Simulation summary

| crystal | system | method | remark | C_Q(⁶⁷Zn) [MHz] |
|---|---|---|---|---|
| non-crystalline InGaZnO4 | Zn atom (bonded to 5 O at 1.97 to 2.20 Å), defect-free quenched configuration #3 | LAK on r2SCAN geometries | such values missed their lab check; a learned potential made the glass; the sign means little, as η is near 1 | 10.9 |